Calculated properties

- Cl-covered Ge(001)-2×1, reaction GeCl2(g) + Cl* → GeCl3* (insertion in a surface bond) at a surface Sn atom next to Ge, A = 2.56 nm² per surface cell: transition-state theory on ωB97M-V//r²SCAN+rVV10 (remark: not checked against measurements) decadic logarithm of the rate per available site in 1/s, from the gas phase over the barrier, at 1 Torr and 300 °C -0.9, decadic logarithm of the rate per available site in 1/s, from the gas phase over the barrier, at 1 Torr and 400 °C -0.6, decadic logarithm of the rate per available site in 1/s, from the gas phase over the barrier, at 1 Torr and 500 °C -0.4, log10(k/s⁻¹) from the adsorbed state at 300 °C 7.8, log10(k/s⁻¹) from the adsorbed state at 400 °C 8.5, log10(k/s⁻¹) from the adsorbed state at 500 °C 9.0
- the reaction CH3O* → HCHO* + H* on N-terminated ε-TaN(10-11): harmonic transition-state theory on r²SCAN+rVV10//rev-vdW-DF2 (remark: the same calculation in rev-vdW-DF2 missed its lab check on barriers) decadic logarithm of the forward rate coefficient in s⁻¹ at 200 °C 1.4, decadic logarithm of the forward rate coefficient in s⁻¹ at 300 °C 3.3, decadic logarithm of the forward rate coefficient in s⁻¹ at 400 °C 4.7, log10 of the backward rate constant in site⁻¹ s⁻¹ at 300 °C and unit coverages -3.6
- the gas-phase ligand exchange ZnH(C2H5) + SiH4 → ZnH2 + SiH3CH2CH3: r²SCAN-D4//ωB97X-D3(BJ) (remark: not checked against measurements) enthalpy of the singlet transition state relative to the separated reactants at 298 K 112.8 kJ mol⁻¹
- O_i near the a-HfO2/a-InGa3Zn2O8 interface, charge-dependent bonding (+2: 1 Hf + 2 O, -2: 4 Hf), 3.1 Å within a-HfO2 from interface 1: TASK (remark: one site in one model; includes a wider rearrangement of the stack; the defect moves or rebonds away from this site; not converged with the cell's size; its depth differs with its charge; the same calculation in HSE06 missed its lab check) Hubbard U of the defect level, U_eff, with q = 0 as the middle charge state 0.19 eV, Hubbard U of the defect level, U_eff, with q = -1 as the middle charge state -0.11 eV
- amorphous In-Ga-Zn-O (In:Ga:Zn = 4:1:1), O atom (bonded to 3 In and 1 Ga; to 3 In without the defect; 3.54 Å from the defect) at interstitial H (charge -1; as H on metal; nearest metals In at 1.8 Å, In at 3.1 Å, In at 3.4 Å, In at 3.5 Å and In at 3.5 Å): LAK on r²SCAN geometries (remark: such values missed their lab check; a learned potential made the glass; usually not the lowest form at this charge) C_Q(¹⁷O) 2.39 MHz
- amorphous Ga-Zn-O with Ga:Zn = 1:1, Ga atom (bonded to 4 O; 2.60 Å from the defect) at interstitial H (charge +1; as a hydroxyl; nearest metals Zn at 2.3 Å, Ga at 2.3 Å, Zn at 2.4 Å, Ga at 2.6 Å and Ga at 2.6 Å): HSE06 on r²SCAN geometries (remark: such values missed their lab check; a learned potential made the glass) C_Q (e²qQ/h) of ⁷¹Ga -15.7 MHz
- adsorbed SiH3CH3 splitting into adsorbed CH3 and adsorbed SiH3 on the Si-terminated (10-12) facet of NbSi2, precovered with 7.8 CH3O nm⁻², in-plane cell area 1.53 nm²: harmonic transition-state theory on RPBE//rev-vdW-DF2 (remark: the surface itself rearranges; the layer rearranges into a higher form than its reference, and a lower one may exist; only an estimate, as no saddle converged) log10 of the backward rate constant in site⁻¹ s⁻¹ at 300 °C and unit coverages -1.4, log10 of the unblocked reaction probability per gas-surface encounter at 300 °C (no blocking by the layer) -37.7
- interstitial O near the interface of orthorhombic Hf0.5Zr0.5O2(100) on amorphous SiO2, 0.8 Å into the amorphous SiO2 from interface 2, bonded to 1 O + 1 Si at charge +2, bonded to 1 Hf + 2 Si at charge -2: DFT (r2SCAN) (remark: one site in one model; a metastable level in HSE06; the same calculation in HSE06 missed its lab check) thermodynamic transition level (0/-1) with respect to the valence band maximum of orthorhombic Hf0.5Zr0.5O2 2.36 eV
- AlCl2 on η2-CuAl(001) with mixed Al/Cu termination (cell axes ordered b < c < a): rev-vdW-DF2 sum of net atomic Bader charges over the adsorbate -0.77 e, adsorbate-induced work function change, one adsorbate per 1.23 nm² 0.21 eV, highest harmonic vibrational frequency of the adsorbate 408 1/cm
- amorphous In-Ga-Zn oxide (In:Ga:Zn = 10:1:1), O atom (neighbours Ga at 1.85 Å (which has 5 O), In at 2.08 Å (5 O), In at 2.11 Å (5 O)), defect-free, quenched sample 7, 1 eV broadening, energy scale calibrated to ZnO's measured peak: LAK with a full core hole on r²SCAN geometries (remark: such values missed their lab check; a learned potential made the glass) E_onset (O K-edge, σ = 0.25 Mb) 531.87 eV, O K-edge absorption centroid position in the 528–548 eV window 538.50 eV, O K-edge XANES peak energy (peak 1 of 2) 534.1 eV, O K-edge XAS peak position (peak 2 of 2) 536.5 eV
- an extra Ga atom in densified amorphous SiO2, charge +1, mean over cells: r²SCAN+rVV10 on r²SCAN geometries (remark: not checked against measurements; the glass is a bond-switching model) migration energy barrier to a distance of 10 Å, referenced to the lowest site 1.61 eV
- reaction MoO2(acac)2* + O* → MoO2(CH3C(O)CHC(CH2)O)(acac)* + OH* on Mo(321), acac: acetylacetonate: r²SCAN+rVV10//rev-vdW-DF2 (remark: the same calculation in rev-vdW-DF2 missed its lab check; the barrier may be far too high, as the path may not begin at the reactant's lowest pose) activation energy relative to the separately adsorbed reactants 1.56 eV
- HNMe2 adsorbed on AlN(10-10), with one OH on each top Al and one H on each top N, coverage 1.08 × 10¹⁴ cm⁻², molecular state: r²SCAN+rVV10 (remark: the surface is metastable, as it has a lower form) slab deformation energy 0.16 eV, energy cost of distorting the adsorbate from its free geometry to its adsorbed geometry 0.01 eV, adsorbate-surface interaction energy relative to the deformed fragments -0.82 eV, E_ads,nl (nonlocal dispersion part of the adsorption energy) -0.19 eV
- amorphous In-Ga-O with In:Ga = 2:1, O atom (bonded to 1 In and 2 Ga; 3.83 Å from the defect) at interstitial H (charge -1; as a hydroxyl; nearest metals Ga at 2.4 Å, In at 2.5 Å, In at 2.6 Å, In at 2.6 Å and In at 2.9 Å): DFT (r2SCAN) (remark: such values missed their lab check; a learned potential made the glass; it may ionize in a larger cell; metals trap two of the electrons, and in HSE06 such forms are almost never as stable as charge +1) C_Q(¹⁷O) 4.91 MHz, asymmetry η_Q of the quadrupole coupling tensor 0.38
- hexagonal titanium diboride (TiB2) [P6/mmm, #191], interstitial chlorine diffusion, along the fastest axis, which lies in the (001) plane, Cl2 pressure of 1 bar, dilute-solution approximation, ignoring compound phases: RPBE + harmonic transition-state theory on rescaled r²SCAN geometries and vibrations (remark: not checked against measurements; one hop wasn't confirmed by a DFT saddle, so a barrier may be higher) log₁₀[Φ/(atoms m⁻¹ s⁻¹)] at 100 °C -157.9, log₁₀[Φ/(atoms m⁻¹ s⁻¹)] at 400 °C -79.8, log₁₀[Φ/(atoms m⁻¹ s⁻¹)] at 800 °C -43.6
- alpha-Al2O3 [R-3c], N on O's site next to Y on Al's site, in its lowest form at each charge: DFT (r2SCAN) (remark: not checked against measurements) ΔV_rel (q = +1, E_F = E_V) 15.8 Å3, relaxation volume at charge +1, Fermi level at the bottom of the conduction band 23.7 Å3, strain derivative of the defect formation energy, dE_f/dε, for biaxial tension in the (001) plane, q = +1, E_F at the VBM -327 meV/%, dE_f/dε for uniaxial stress ∥ [100] (ε > 0 in tension, q = +1, E_F = E_VBM, min. over orientations) -186 meV/%, max ∂E_form/∂ε for [100] uniaxial stress, tension positive, maximum taken over orientations, charge state q = +1, ε_F = VBM -77 meV/%